Task: estimate the HSE06+D3 result for orthorhombic CuTa2HS4 (Pmma).
Answer: V/N 14.5 Å3/atom